Calculated properties

OFR2 run on Ca2ScPt7P3 (I-4m2), neutral P vacancy (4-fold site), 26-atom cell finished: N(E) within ~0.4 eV of EF = 0.397 states/eV per atom
HSE06 run on Pt7ZnSi2 (I4/mmm), neutral Si interstitial, 30-atom cell finished: N(E) within ~0.4 eV of EF = 0.273 states/eV per atom
HSE06 run on PtBaSi3 (I4mm, tetragonal), Au-on-Pt substitution, site fraction 1/5 finished: N(E) within ~0.4 eV of EF = 0.279 states/eV per atom
HSE06 run on YbCuSb (P63/mmc), Pd substituting for Cu, 1 in 8 (remark: doubtful) finished: N(E) within ~0.4 eV of EF = 0.242 states/eV per atom
HISS run on W9Nb3S17ClTe6 (P31m, trigonal) finished: N(E) within ~0.4 eV of EF = 0.173 states/eV per atom
r²SCAN run on Y2AgNi3Ge4 (C222), Al substituting for Ge (site 2 of 3), 1 in 12 finished: N(E) within ~0.4 eV of EF = 0.443 states/eV per atom
r2SCAN+SOC run on Ta4Nb3VC8 (P2/m) finished: N(E) within ~0.4 eV of EF = 0.360 states/eV per atom
r²SCAN run on Ca5Si2Bi (Fmmm, orthorhombic), neutral Ca-on-Bi antisite, 32-atom simulation cell finished: N(E) within ~0.4 eV of EF = 0.383 states/eV per atom
PBEsol run on hexagonal TaB2, Hf-on-Ta substitution, site fraction 1/8 finished: N(E) within ~0.4 eV of EF = 0.300 states/eV per atom
r2SCAN+D3(BJ) run on PtTe (R-3m, rhombohedral), Cl-on-Te substitution, site fraction 1/14 finished: N(E) within ~0.4 eV of EF = 0.420 states/eV per atom
r²SCAN run on BiCu2Sc2 (P4/mbm, tetragonal) finished: N(E) within ~0.4 eV of EF = 0.504 states/eV per atom
vdW-DF2 run on Ga4RhIr2 (I4/mmm, tetragonal) finished: N(E) within ~0.4 eV of EF = 0.441 states/eV per atom
MS-PBEl run on V7Ge (Pm-3, cubic), As-on-Ge substitution, site fraction 1/4 finished: N(E) within ~0.4 eV of EF = 0.988 states/eV per atom
vdW-DF2 run on Sc7P3 (P63mc, hexagonal) finished: N(E) within ~0.4 eV of EF = 1.034 states/eV per atom
r2SCAN+D3(BJ) run on Ti3NbN4 (Pm-3m), Bi substituting for Nb, 1 in 4 finished: N(E) within ~0.4 eV of EF = 0.399 states/eV per atom
TM run on Au2Pd5Sb (C2/m, monoclinic), neutral Au-on-Pd antisite (next to 4 Au, 6 Pd and 2 Sb), 32-atom simulation cell finished: N(E) within ~0.4 eV of EF = 0.452 states/eV per atom